Calculated properties

[r²SCAN] rock-salt BaS (Fm-3m): bulk modulus = 45 GPa; vs experiment: bulk modulus = 55.1 GPa (powder, isothermal, pressure derivative assumed 5.5, static compression)
[PBEsol] SnHg4SeTe4 (Imm2): E_form = -0.11 eV atom⁻¹
[PBEsol] wurtzite indium(III) phosphide (P6_3mc), -2.4% biaxial strain in the (10-10) plane: E_strain = 11.68 meV per atom, mean in-plane stress σ∥ (positive = tensile) = -3.113 GPa
[MACE-MPA-0 (machine-learned potential)] Ni5Au2Sb (I4/mmm), on the lattice of Ni5Mn2Sb: modulus of rigidity (Hill average) = 76.84 GPa, polycrystalline Young's modulus (Hill) = 211.1 GPa, elastic modulus C11 = 356.1 GPa, elastic modulus C12 = 255.6 GPa, elastic modulus C13 = 249.1 GPa, elastic modulus C33 = 300.4 GPa
[r²SCAN] tetragonal F6HfNb (I4/mmm): DOS near EF (about ±0.4 eV) = 0.890 states/eV per atom
[PBEsol] tetragonal Ag4Ca5Pd (P4/mmm): volume per atom = 23.5 A^3/atom
[r²SCAN] orthorhombic titanium monoboride (Pnma), -2.4% biaxial strain in the (010) plane: DOS near EF (about ±0.2 eV) = 0.444 states/eV per atom, E_strain = 21.57 meV per atom, mean in-plane stress σ∥ (positive = tensile) = -14.23 GPa
[MACE-MPA-0 (machine-learned potential)] tetragonal CaGa6Ni (P4/mmm): elastic modulus C44 = 29.39 GPa, isotropic Poisson ratio (VRH) = 0.283, longitudinal sound velocity vl (polycrystalline) = 4.144 km/s, transverse acoustic velocity vT in polycrystalline form = 2.281 km/s, Debye temperature from elastic constants = 286.3 K
[HSE06] tetragonal Al4CoRu2 (P4/mmm): volume per atom = 13.9 A^3/atom
[r²SCAN] perovskite KNiF3 (Pm-3m), -1.5% biaxial strain in the (001) plane: effective mass of electrons = 2.47 m_0
[MACE-MPA-0 (machine-learned potential)] rhombohedral BrClGa2O6 (R3m) (remark: doubtful: it relaxed to a cell whose proportions differ from the given one's by over 8%): volume per atom = 19.1 A^3/atom
[PBEsol] Mn4CoIr7 (C2), on the lattice of Ru4CoIr7 (remark: doubtful): DOS near EF (about ±0.4 eV) = 1.131 states/eV per atom, spin polarisation near the Fermi level = 9.37 %, largest atomic spin magnetic moment = 2.261 Bohr magnetons